First-principles data

With Boltzmann equation in PET-MAD, on a structure that the potential relaxed and DFT didn't, we obtain for ThOs₄P₁₂ (Im3̄) (temperature: 300) a mean width of the phonons, as a share of their frequency, at 300 K by the Boltzmann equation in a learned potential of 0.8 % and a share of the heat-carrying phonons' scattering that is by four-phonon collisions at 300 K by the Boltzmann equation in a learned potential of 5 %. Calculations on K2Ag3InS4 (Pmc21) (temperature: 300) with Boltzmann equation in PET-MAD, on a structure that the potential relaxed and DFT didn't yield a mean width of the phonons, as a share of their frequency, at 300 K by the Boltzmann equation in a learned potential of 11.4 %. Calculations on PbBi2S4 (Pnma) (temperature: 300) with Boltzmann equation in PET-MAD, on a structure that the potential relaxed and DFT didn't yield a mean width of the phonons, as a share of their frequency, at 300 K by the Boltzmann equation in a learned potential of 12.7 %. With Boltzmann equation in PET-MAD, on a structure that the potential relaxed and DFT didn't, we obtain for CsZn3PI4 (P3m1) (temperature: 300) a mean width of the phonons, as a share of their frequency, at 300 K by the Boltzmann equation in a learned potential of 11.5 %. Calculations on SmMg4CuAs4 (P63mc) (temperature: 300) with Boltzmann equation in PET-OMat, on a structure that the potential relaxed and DFT didn't yield a mean width of the phonons, as a share of their frequency, at 300 K by the Boltzmann equation in a learned potential of 8.1 %. Calculations on YSc₃O₆ (Ia3̄) (temperature: 300) with Boltzmann equation in PET-MAD, on a structure that the potential relaxed and DFT didn't yield a mean width of the phonons, as a share of their frequency, at 300 K by the Boltzmann equation in a learned potential of 1.7 %, a share of the lattice thermal conductivity that is tunnelling between modes at 300 K by the Boltzmann equation in a learned potential of 12 % and a share of the heat-carrying phonons' scattering that is by four-phonon collisions at 300 K by the Boltzmann equation in a learned potential of 2 %. Calculations on Na2Ca3I8 (R-3m) (temperature: 300) with Boltzmann equation in PET-MAD, on a structure that the potential relaxed and DFT didn't yield a mean width of the phonons, as a share of their frequency, at 300 K by the Boltzmann equation in a learned potential of 8.5 %. Calculations on CsPdI₃ (Ibam) (temperature: 300) with Boltzmann equation in PET-MAD, on a structure that the potential relaxed and DFT didn't yield a mean width of the phonons, as a share of their frequency, at 300 K by the Boltzmann equation in a learned potential of 24.4 %.